{"compound": "HfPb4Ba2O8", "space_group": "No. 139", "method": "GGA-PBEsol", "cell volume per atom [Å³/atom]": 19}
{"compound": "Sn4AuAg3", "space_group": "No. 64", "method": "r²SCAN", "cell volume per atom [Å³/atom]": 23}